First-principles data

Crystal  Method  Result
MoB (112) with a Sn (100) overlayer  r²SCAN+rVV10  work of separation 2.05 J/m²; work of adhesion (at most twice the metal's surface energy) 1.19 J/m²; contact angle 0 degrees; spacing 2.01 Å
tetragonal Cr5B3 (001)/cubic MgSe (100) junction  r²SCAN+rVV10  shortest distance across 2.53 Å; interface dipole 1.39 eV